DFT results

With DFT (r2SCAN), we obtain for AlGa2Mg [Pnma] a ρ × λ (worst axis) of 28.8 ×10⁻¹⁶ Ω m².
Calculations on GaIn5Sc6 [Cmmm] with DFT (r2SCAN) yield a ρ × λ (worst axis) of 18.5 ×10⁻¹⁶ Ω m².
Calculations on InPdTe4 [C2/m] with r²SCAN+rVV10 yield a ρ × λ (worst axis) of 19.7 ×10⁻¹⁶ Ω m².
With DFT (r2SCAN), we obtain for CrNi14Al [P4/mmm] a ρ × λ (worst axis) of 13.7 ×10⁻¹⁶ Ω m² and a spin polarization of the current of 18 %.
With DFT (r2SCAN), we obtain for Ir4NdB4 [P42/n] a ρ × λ (worst axis) of 52.1 ×10⁻¹⁶ Ω m².
Calculations on Y3Zr3TaN8 [R-3m] with DFT (r2SCAN) yield a ρ × λ (worst axis) of 20.4 ×10⁻¹⁶ Ω m².
Calculations on ZrHf2Sc2 [R-3m] with DFT (r2SCAN) yield a ρ × λ (worst axis) of 31.8 ×10⁻¹⁶ Ω m².
With DFT (r2SCAN), we obtain for Zr2P3S [P4mm] a ρ × λ (worst axis) of 262 ×10⁻¹⁶ Ω m².
With DFT (r2SCAN), we obtain for TaV2Ga [P4/mmm] a ρ × λ (worst axis) of 48.2 ×10⁻¹⁶ Ω m².
Calculations on 6H-AlCaSi with DFT (r2SCAN) yield a ρ × λ (worst axis) of 58.2 ×10⁻¹⁶ Ω m².
With DFT (r2SCAN), we obtain for FeB-type NiY a ρ × λ (worst axis) of 25.1 ×10⁻¹⁶ Ω m².
Calculations on Sr2CaRuO6 [P21/c] with DFT (r2SCAN) yield a ρ × λ (worst axis) of 88.0 ×10⁻¹⁶ Ω m² and a spin polarization of the current of 100 %.
With DFT (r2SCAN), we obtain for Zn4Y2CaSi4 [Immm] a ρ × λ (worst axis) of 32.3 ×10⁻¹⁶ Ω m².
With r²SCAN+rVV10, we obtain for Gd5Sb3 [P63/mcm] a ρ × λ (worst axis) of 61.3 ×10⁻¹⁶ Ω m² and a spin polarization of the current of 61 %.
With r²SCAN+rVV10, we obtain for La6Bi2As3Te [C2/m] a ρ × λ (worst axis) of 50.5 ×10⁻¹⁶ Ω m².
With DFT (r2SCAN), we obtain for In5MnCa [P4/mmm] a ρ × λ (worst axis) of 19.0 ×10⁻¹⁶ Ω m² and a spin polarization of the current of 11 %.
Calculations on PtCaP [I41md] with DFT (r2SCAN) yield a ρ × λ (worst axis) of 47.9 ×10⁻¹⁶ Ω m².
With DFT (r2SCAN), we obtain for Pt2DyGe2 [P4/nmm] a ρ × λ (worst axis) of 24.3 ×10⁻¹⁶ Ω m².
With DFT (r2SCAN), we obtain for Pd4La2CaAs4 [Pmmm] a ρ × λ (worst axis) of 76.0 ×10⁻¹⁶ Ω m².
With DFT (r2SCAN), we obtain for Al3W4Hf2C3 [C2/c] a ρ × λ (worst axis) of 38.2 ×10⁻¹⁶ Ω m².
Calculations on ZnCoSc2C [P4/mmm] with DFT (r2SCAN) yield a ρ × λ (worst axis) of 20.2 ×10⁻¹⁶ Ω m².
Calculations on Mg4Y2Ca3 [P-3m1] with DFT (r2SCAN) yield a ρ × λ (worst axis) of 21.8 ×10⁻¹⁶ Ω m².
With DFT (r2SCAN), we obtain for Ga5CuNi6 [Cmmm] a ρ × λ (worst axis) of 8.49 ×10⁻¹⁶ Ω m².
Calculations on NiLa2P2 [P63/mmc] with DFT (r2SCAN) yield a ρ × λ (worst axis) of 93.0 ×10⁻¹⁶ Ω m².